First-principles data

the aqueous cleavage of the Si-C bond of Si(OSiH3)3-CH3 (a cluster model of a low-k organosilicate) by OH⁻ with N(CH3)4⁺ (3 further explicit waters, etchant at 1 mol/L, its parts already together, associative path) was studied in ωB97M-V/C-PCM//B3LYP-D4 (remark: this method missed its lab check; the change with temperature is unreliable), where its log10 of the Eyring rate per bond in s⁻¹ (80 °C, 1 mol/L of preassociated etchant) equals -6.2.
Within PBE0-D3(BJ)//ωB97X-D3(BJ), the gas-phase dissociative electron attachment e⁻ + InMe(iBu) → InMe⁻ + iBu (remark: not checked against measurements) is found to have a thermochemical threshold energy at 0 K of 0.74 eV.
A Zn atom (bonded to 4 O; 2.79 Å from the defect) at interstitial H (charge -1; as H on metal; nearest metals Zn at 1.6 Å, Zn at 1.7 Å, Zn at 2.6 Å, Zn at 2.6 Å and Zn at 2.8 Å) in amorphous In-Zn oxide (In:Zn = 1:3) was studied in r2SCAN meta-GGA (remark: such values missed their lab check; a learned potential made the glass; usually not the lowest form at this charge; includes a lasting rearrangement of the glass), where its quadrupole coupling C_Q of ⁶⁷Zn equals 19.1 MHz and its field-gradient asymmetry η equals 0.27.
the reaction PH* → H* + P* on Ni/Si-terminated NiSi(010) (axes b < a < c) was studied in rev-vdW-DF2 (remark: this method missed its lab check), where its activation barrier from the adsorbed reactant equals 0.14 eV.
Within HSE06-D3//r2SCAN+rVV10, butanal adsorbed on β-Si3N4(0001) with 6.0 F and 6.0 NH per nm² (non-dissociative adsorption, θ = 0.67 nm⁻²) (remark: not checked against measurements) is found to have an adsorption energy (negative if bound) of -0.62 eV.
NO-covered Mo(321) (periodic surface cell of 1.11 square nanometres) was studied in rev-vdW-DF2, where its work function (16.2 per nm²) equals 6.61 eV and its mean Bader charge per adsorbate (16.2 per nm²) equals -0.71 e.
Fe replacing Ga (FeGa) in monoclinic Ga2O3 (Ga_oct site, q = 0, total spin moment 5 μ_B per defect, 1×10²⁰ defects cm⁻³) was studied in r2SCAN + T-matrix and Boltzmann transport (remark: this method missed its lab check; leaves out scattering by the defect's spin or reorientation; the change in the bonds probably reaches beyond the atoms calculated; the longest shear waves are probably too slow), where its mean phonon-defect scattering rate (1 THz) equals 0.012 ns⁻¹.
Within HSE06 ΔSCF, an O atom (bonded to 2 Si at 1.63 to 1.65 Å with an angle of 143°; 4.8 Å from the defect's centre; 0.6 Å into the amorphous SiO2 from the interface) at a regular Si-Si bond with added S (charge 0; 1.6 Å into the Si from the interface) in a stack of SiO2 on Si(001) (model 2) (remark: atoms' shifts narrowly missed their lab check; one small model of the interface; the passivant doesn't stay bonded at the defect; the named bond stays whole, and another breaks) is found to have a core-level O 1s binding-energy shift (relative to the mean line inside the amorphous SiO2 without the defect) of -0.89 eV.
the gas-phase DEA reaction BH(PH3) + e⁻ → B(PH3) + H⁻ was studied in r2SCAN-D4//ωB97X-D3(BJ) (remark: not checked against measurements; a ground state's spin is unsure), where its thermochemical threshold energy at 0 K equals 3.46 eV.
An O atom (neighbours Zn at 2.01 Å (which has 4 O), In at 2.17 Å (5 O), In at 2.19 Å (5 O), In at 2.42 Å (5 O); 2.49 Å from the defect) at an O vacancy holding two H (charge 0; as two H on metals; the missing O was bonded to 2 In and 2 Zn; nearest metals Zn at 2.0 Å, In at 2.1 Å, In at 2.2 Å, Zn at 2.5 Å and Zn at 3.4 Å) in amorphous mixed oxide of indium, gallium and zinc in the atomic proportions 2:1:1 was studied in r2SCAN meta-GGA (remark: not checked against measurements; a learned potential made the glass; with the core hole its sign may differ), where its initial-state O 1s binding-energy shift (relative to its element's mean in the defect-free film) equals 0.10 eV and its initial-state O 1s binding-energy shift (relative to the same atom without the defect) equals -0.41 eV.
Within scalar-relativistic r2SCAN, the isolated neutral Ne–Ag diatomic system (lowest-energy electronic state found) is found to have a highest occupied orbital energy (0.5 Å apart) of -4.31 eV, a highest occupied orbital energy (0.6 Å apart) of -5.17 eV, a highest occupied orbital energy (0.7 Å apart) of -3.56 eV, a highest occupied orbital energy (0.8 Å apart) of -2.99 eV, a highest occupied orbital energy (0.9 Å apart) of -2.64 eV and a highest occupied orbital energy (1 Å apart) of -2.35 eV.
Within r2SCAN+rVV10, 2-atom Rh cluster on F-covered Si(100)-(2×1), each dimer atom bearing one F (most stable structure found, including reactions with the surface) (remark: this method missed its lab check; an atom lies within the surface; it reacts with the surface, and a lower structure may well be missing) is found to have a binding energy per atom against isolated adatoms (positive if bound) of 0.16 eV, an energy per atom relative to the bulk metal of 0.65 eV and a binding energy per atom against free atoms (positive if bound) of 5.14 eV.
Within r2SCAN with spin–orbit coupling, CuLaSb2 [P4/nmm] (DFT-r2SCAN optimised crystal structure) (remark: without dispersion, so weakly bound layers or chains may lie too far apart) is found to have a product ρλ of resistivity and mean free path (constant mean free path, along a) of 16.3 ×10⁻¹⁶ Ω m², a product ρλ of resistivity and mean free path (constant mean free path, along c) of 143 ×10⁻¹⁶ Ω m² and a product ρλ of resistivity and mean free path (constant mean free path, from the conductivity's mean over directions) of 23.2 ×10⁻¹⁶ Ω m².
Within ωB97M-V//ωB97X-D3(BJ), gaseous Ru(CO)4(NMe3) (name: tetracarbonyl(trimethylamine)ruthenium) is found to have a C 2p share of the extra electron's orbital in the fragmented anion of 42 %, a Ru 4d share of the extra electron's orbital in the fragmented anion of 19 %, a O 2p share of the extra electron's orbital in the fragmented anion of 19 %, a C 2s share of the extra electron's orbital in the fragmented anion of 9 %, a share of the extra electron's orbital in the fragmented anion that lies outside the free atoms' occupied shells of 8 % and a root-mean-square radius of the extra electron's orbital in the fragmented anion of 2.2 Å.
Within r2SCAN meta-GGA, a Zn atom (bonded to 4 O at 1.92 to 2.08 Å) in amorphous mixed oxide of indium, gallium and zinc in the atomic proportions 1:1:4 (non-defective cell, melt-quench realization 1) (remark: such values missed their lab check; a learned potential made the glass) is found to have a quadrupole coupling C_Q of ⁶⁷Zn of 27.0 MHz and a field-gradient asymmetry η of 0.41.
Within r2SCAN molecular dynamics, one impact of a neutral 25 eV He atom on clean (100) surface of tungsten (incidence: normal, impact parameters: 1.65 Å and 1.80 Å (two first-layer W atoms), slab temperature: 0 K, depth origin: topmost host atom, positive downward) (remark: one trajectory, not a mean) is found to have a kinetic energy of the slab (at 12.5 fs) of 0.48 eV, a kinetic energy of the slab (at 13.8 fs) of 1.19 eV, a kinetic energy of the slab (at 21.7 fs) of 2.51 eV, a kinetic energy of the slab (at 28.2 fs) of 2.34 eV, a kinetic energy of the slab (at 32.4 fs) of 2.14 eV and a kinetic energy of the slab (at 38.4 fs) of 1.76 eV.